Calculated properties

[r²SCAN] orthorhombic La7Ru2Ag2 [Imm2]: mean Bader effective charge QB of La = 0.92 e, mean Bader effective charge QB of Ru = -1.95 e, mean Bader effective charge QB of Ag = -1.27 e
[r²SCAN] cubic ordered RuGa0.5Al0.5 [Fm-3m]: formation enthalpy = -0.52 eV/atom
[r2SCAN+rVV10] triclinic C16H22N2 [P-1]: average Bader volume per C atom = 9.2 Å³, average Bader volume per H atom = 6.3 Å³, average Bader volume per N atom = 15.3 Å³
[r²SCAN] hexagonal La2RhGe3 [P6/mmm]: calculated energy gap = 0.00 eV
[r²SCAN] hexagonal Y3RuIn3Si2 [P-62m]: ε″ (interband, 0.5 eV) = 12, ε″ (interband, 0.75 eV) = 19, ε″ (interband, 1 eV) = 20, ε″ (interband, 1.25 eV) = 20, ε″ (interband, 1.5 eV) = 19, ε″ (interband, 2 eV) = 18
[r2SCAN+U] tetragonal RaYCuCoO5 [P4/nmm]: V/N = 13.0 A^3/atom
[r²SCAN] monoclinic Y6GeAs2S3 [C2/m]: maximum ρλ over the transport axes = 24.0 ×10⁻¹⁶ Ω m²
[r²SCAN] orthorhombic ScAgInSn [Pmmm]: nearest-neighbour Ag–In distance = 3.03 angstrom, nearest-neighbour Sc–Sn distance = 3.03 angstrom
[r²SCAN] orthorhombic Al2MoO4(SeO3)2 [Pnma]: EFG Vzz (Al) = 1.01 ×10²¹ V/m², Al quadrupolar asymmetry parameter ηQ = 0.60, unsigned quadrupole coupling constant (QCC) of Al = 3.59 MHz, highest ν_NQR(Al) = 1.01 MHz, EFG Vzz (Mo) = -9.79 ×10²¹ V/m², Mo quadrupolar asymmetry parameter ηQ = 0.70
[r²SCAN] monoclinic Co2Ni2Ir5 [C2/m]: formation enthalpy = 0.06 eV/atom
[r2SCAN+rVV10] C5H5ON3 [P-1]: Pugh ratio (K/G) = 2.01, longitudinal elastic wave velocity (vl) = 4.21 km/s, vt = 2.30 km/s, average speed of sound = 2.57 km/s, Debye temperature = 365 K, minimum lattice contribution to the thermal conductivity = 1.1 W/mK
[r²SCAN] monoclinic Au8Al2Sn [C2/m]: L* = 88, redness (a*) = 0.00, CIELAB b* (+ yellow, − blue) = 1, CIELAB chroma = 1